Calculated properties

[DFT (PBEsol)] Ge2NiPd (100) (space group Pmn2_1), t_film = 3.5 Å: work function = 4.9 eV